First-principles data

Calculations on the gas-phase DEA channel AlH(NiPr2) + e⁻ → AlH⁻ + NiPr2 with CCSD(T)//ωB97X-D3(BJ) (remark: not checked against measurements) yield a thermochemical onset at 0 K of 2.22 eV.

Calculations on gaseous SnF2(NH2) (name: amidodifluorotin) with G0W0@ωB97X-D3(BJ)//ωB97X-D3(BJ) (remark: not checked against measurements) yield a binding energy of the occupied level numbered 1 from the HOMO, degenerate sets counted once of 9.8 eV, a binding energy of the occupied level numbered 2 from the HOMO, degenerate sets counted once of 11.0 eV, a binding energy of the occupied level numbered 3 from the HOMO, degenerate sets counted once of 12.0 eV, a binding energy of the occupied level numbered 4 from the HOMO, degenerate sets counted once of 13.8 eV, a binding energy of the occupied level numbered 5 from the HOMO, degenerate sets counted once of 14.0 eV and a binding energy of the occupied level numbered 6 from the HOMO, degenerate sets counted once of 14.5 eV.

Calculations on a germanium-on-gallium substitution neighboring a zinc-on-gallium substitution (Ge_Ga–Zn_Ga) in β-gallium oxide [C2/m, #12] (charge +1, spin 1/2, on the Ga site with 4 O at a mean 1.84 Å and the Ga site with 4 O at a mean 1.84 Å, about C1 symmetry, nucleus: Ga with 6 O at 1.93 to 2.07 Å, 2.03 Å from the atom with the most spin) with DD-PBE0 on HSE06 geometries yield an atomic spin population (Voronoi partitioning) of -0.005 electrons.

With rev-vdW-DF2, we obtain for a 3-layer stack of α-In2Se3-type Ga2Se3 (fourfold side down) in AbBcA BcCaB CaAbC stacking (bottom-up stacking notation, uppercase anions) (remark: not checked against measurements; rough, as the gap is nearly or fully closed) a change in electrostatic potential from the bottom vacuum to the top vacuum of -2119.3 mV and a 2D sheet polarization normal to the plane (positive toward the top) of -18.765 pC/m.

Calculations on an oxygen-on-phosphorus substitution neighboring a silicon-on-gallium substitution (O_P–Si_Ga) in GaP (gallium phosphide) (charge 0, atom: Ga with 1 O at 1.97 Å and 3 P at 2.33 to 2.45 Å, 2.0 Å from the defect) with DFT (r2SCAN) yield a QTAIM atomic charge of Ga in the ground state of 1.03 e and a Ga Bader charge variation ΔQ with respect to the perfect lattice of 0.23 e.

Calculations on AlP (F-43m) with Si on 6.25% of the Al sites (1.5×10²¹ cm⁻³) (periodic array of neutral dopants, at the undoped r2SCAN lattice, no spin-orbit coupling) with HSE06 on r²SCAN geometries (remark: not checked against measurements) yield a number of free electrons per dopant atom of 1 and a calculated host bandgap before doping of 2.284 eV.

With rev-vdW-DF2//r²SCAN+rVV10, we obtain for the removal of one surface atom as AlCl3(g) on hydroxylated α-Al2O3(1-102), with 4.1 terminal OH and 4.1 bridging OH per nm², after adsorbing 4.9 HCl per nm² (cell area 1.22 nm²) (remark: not checked against measurements; an upper bound; the starting surface has a lower form) a lowest removal energy found among the sites, with any ligands supplied by the surface of 3.92 eV.

Calculations on a C atom (in C4H10InO3; bonded to 2 H, O and C) of the adsorbed product of the step O-InEt2* + O3 → O-InEt(OOOEt)* (earlier: InEt3 binds at O-H and loses Et as C2H6) on α-cristobalite SiO2(101) with 4.9 single silanols per nm² (coverage 0.61 per nm²) with r²SCAN ΔSCF on r²SCAN+rVV10 geometries (remark: its lab check passed, but had no case like this; the product may have lower forms) yield a binding energy Eb of the carbon 1s level with respect to the vacuum level of the surface without adsorbates (calibrated to one measured line) of 291.89 eV.

Calculations on the gas-phase oxygen transfer Rh(acac) + N2O → RhO(acac) + N2 (acac: acetylacetonate) with PW6B95-D3(BJ)//ωB97X-D3(BJ) (remark: the same calculation in ωB97M-V missed its lab check on activation energies; a ground state's spin is unsure; a lower saddle may exist; a far lower saddle may exist) yield an enthalpy of activation at 298 K (triplet pathway, from separated reactants) of 4.6 kJ/mol.

Calculations on an O atom (neighbours Ga at 1.81 Å (which has 4 O), Zn at 1.92 Å (4 O), Ga at 1.95 Å (5 O)) in amorphous Ga-Zn mixed oxide with a molar Ga-to-Zn ratio of 1:1 (pristine, quenched model 4) with r²SCAN ΔSCF (remark: not checked against measurements; a learned potential made the glass) yield an oxygen 1s core-level binding energy minus its mean value in the film without defects of -0.02 eV.

With PBEsol (partly with r²SCAN force constants) + T-matrix and Boltzmann transport, we obtain for substitutional barium (Ba_C) in cubic C (carbon) [Fd-3m, #227] (charge state -2, free-carrier scattering neglected, defect concentration 1 × 10²⁰ cm⁻³) (remark: the same calculation in r2SCAN missed its lab check on dopants that give free carriers; from a small supercell, whose images affect the defect strongly) an average defect scattering rate of 4 THz phonons from the force-constant difference alone of 1.6 ns⁻¹, an average defect scattering rate of 6 THz phonons from the force-constant difference alone of 11 ns⁻¹, an average defect scattering rate of 8 THz phonons from the force-constant difference alone of 55 ns⁻¹, an average defect scattering rate of 12 THz phonons from the force-constant difference alone of 370 ns⁻¹, an average defect scattering rate of 16 THz phonons from the force-constant difference alone of 180 ns⁻¹ and an average defect scattering rate of 24 THz phonons from the force-constant difference alone of 160 ns⁻¹.

With ωB97M-V//r²SCAN+rVV10, we obtain for the etch step (*N)2(*NH)SiF + HF(g) + H2O(g) → (*N)(*NH)SiF2 + *NH + H2O(g) (HF breaking the Si-N back bond (to *N), with H2O as the proton's relay) on β-Si3N4(0001) with surface densities of 6.0 NH2/nm² and 6.0 NH/nm² (cell area 1.50 nm²) (remark: r2SCAN+rVV10 missed its lab check on barriers; a barrierless path may exist; a better way to the gas may need less; a higher saddle may lie on the way; the saddle covers only a later part of the step) an overall barrier height with desorption, max(Ej − Ei) for state j after state i of 1.34 eV.